Computed values

KSn2Br6 (C2/m) / r2SCAN+rVV10 / exfoliation energy: 18.0 meV/Å² / exfoliation energy: 73 meV/atom / layer states at Fermi level: 0.12 per eV per atom / layer work function: 5.60 eV / layer thickness between outermost nuclei: 6.22 Å
Au2(SeO3)2(SeO4) (Cmc21), K on Au's site / r2SCAN+rVV10 with HSE06 band edges (remark: further charges may be stable) / unpaired electrons (charge +1): 1 / unpaired electrons (charge -1): 1 / unpaired electrons (charge -2): 0.00
Ca2BiVO6 (Cmc21), La on Ca's site / r2SCAN with HSE06 band edges / emission width at 300 K (hole capture at charge 0): 0.71 eV
tetragonal Au$_{3}$In$_{4}$La (P4/mmm), (112) slab, top layer Au, then 2 In / r2SCAN / work function: 4.1 eV
monoclinic HfO$_{2}$ (P2$_{1}$/c), (V$_{Hf}$–V$_{O}$) defect complex / HSE06 (remark: the host may rearrange around v_Hf–v_O(+1); the host may rearrange around v_Hf–v_O(0)) / transition level above valence band (+1/0): 1.43 eV / transition level below conduction band (+1/0): 4.26 eV
trigonal BaMg$_{2}$Sb$_{2}$ (P-3m1) / r2SCAN+rVV10 / nearest neighbours (Mg–Sb): 2.89 Å / nearest neighbours (Ba–Sb): 3.52 Å
tetragonal Cd$_{2}$Hg$_{2}$Te$_{5}$Zn (I-4m2), Cd and Zn on each other's sites, charge: 0 / r2SCAN+rVV10 / energy to exchange two nearby atoms: -0.10 eV
orthorhombic CaO$_{8}$TeZr$_{2}$ (Cmmm), H$_{i}$ / HSE06 / transition level above valence band (+1/-1): 3.06 eV / transition level below conduction band (+1/-1): 0.88 eV